formula, space group, system, functional, bulk modulus [GPa]
tetragonal BiTiZn, I4/mmm, -, PET-MAD-S 1.6 (machine-learned potential), 77
rhombohedral CdPb₃Se₄, R-3m, -, DFT (PBEsol), 58
orthorhombic B₄Cr₂V, Immm, -, MACE-MPA-0 (machine-learned potential), 316
ErPS4, I41/amd, -, MACE-MPA-0 (machine-learned potential), 44
orthorhombic AgScSrTe₃, Cmcm, -, MACE-MPA-0+D3(BJ) (machine-learned potential), 41
Sc4RuAu2Ga, R-3m, -, MACE-MPA-0 (machine-learned potential), 91
orthorhombic CuV₄, Fmmm, P = 12 GPa, MACE-MPA-0 (machine-learned potential), 229
hexagonal B₂GaGeHf₄, P-6m2, at the lattice parameters of Hf₄GaGeC₂, DFT (PBEsol), 165